DFT results

- CF3COOH on hydroxylated α-quartz SiO2(0001) with 9.7 geminal (Q2) silanols per nm², coverage 0.70 per nm², intact: r2SCAN+rVV10 (remark: this method missed its lab check) ΔE_ads (negative means binding) -0.64 eV